* intermetallic Na$_{2}$TcPb [No. 156]: r2SCAN density 5.73 g/cm³, energy above competing phases 46 meV/atom, cohesive energy 2.95 eV/atom, states at Fermi level 0.49 per eV per atom
* calcium titanium arsenide (CaTiAs$_{2}$) [No. 129]: r2SCAN density 3.98 g/cm³, cohesive energy 4.12 eV/atom, states at Fermi level 0.07 per eV per atom